Simulation summary

LiNbO3-type magnesium metastannate, at p = 5 GPa / r²SCAN+D3(BJ)-ATM+SOC / enthalpy with the R32 phase taken as zero -20.55 meV/atom